a photovoltaic cell's simulation (drift-diffusion, with HSE06's gap and AMSET on r2SCAN's bands) run on Zn2SeS (I-42d), light: 405, lifetime: 1, gap: HSE06, bands: semilocal finished: laser power converter efficiency at a wavelength of 405 nm = 66.9 %, PV cell open circuit voltage under laser light (λ = 405 nm) = 2.37 V, Jsc/Pin (405 nm laser) = 324 mA/W, fill factor (FF) under a 405 nm laser = 87 %
a photovoltaic cell's simulation (drift-diffusion, with HSE06's gap and AMSET on r2SCAN's bands) run on TlPb2SbO4 (Pmn21), light: 405, lifetime: 1, gap: HSE06, bands: semilocal finished: laser power converter efficiency at a wavelength of 405 nm = 50.8 %, PV cell open circuit voltage under laser light (λ = 405 nm) = 2.20 V, Jsc/Pin (405 nm laser) = 291 mA/W, fill factor (FF) under a 405 nm laser = 79 %
a photovoltaic cell's simulation (drift-diffusion, with HSE06's gap and AMSET on r2SCAN's bands) run on β-lead(II) oxide (Pbcm) finished: laser power converter efficiency at a wavelength of 405 nm = 0.00 %
a photovoltaic cell's simulation (drift-diffusion, with HSE06's gap and AMSET on r2SCAN's bands) run on half-Heusler RhTiSb finished: laser power converter efficiency at a wavelength of 405 nm = 26.9 %, fill factor (FF) under a 405 nm laser = 83 %, Jsc/Pin (405 nm laser) = 327 mA/W, PV cell open circuit voltage under laser light (λ = 405 nm) = 0.99 V